Computed values

Compound, Case, Method, Remark, Result
F-terminated α-cristobalite SiO2(101) (4.9 F nm⁻²), "etch step (*O)3SiF + HF(g) + NH3(g) → (*O)2SiF2 + *OH + NH3(g) (HF breaking the Si-O back bond, with NH3 as the proton's relay), 1.63 nm² supercell", r2SCAN+rVV10, -, "highest occupied level of the slab (before the step, relative to vacuum) -9.39 eV; lowest unoccupied level of the slab (before the step, relative to vacuum) -2.32 eV; highest occupied level of the slab (after the step, with any gaseous product gone, relative to vacuum) -9.27 eV; lowest unoccupied level of the slab (after the step, with any gaseous product gone, relative to vacuum) -2.27 eV"
silicon (100)-(2×1) surface in which every dimer carries one OH group and one hydrogen atom (OH always on the same side of the row), "inhibitor layer of aniline (bound by aniline → C6H6N* + H*, opening a bond of the surface), 0.8 molecules per nm² in a 1.18 nm² surface cell", r2SCAN+rVV10, this layer may not form, highest occupied level of the slab (relative to vacuum) -4.75 eV; lowest unoccupied level of the slab (relative to vacuum) -3.16 eV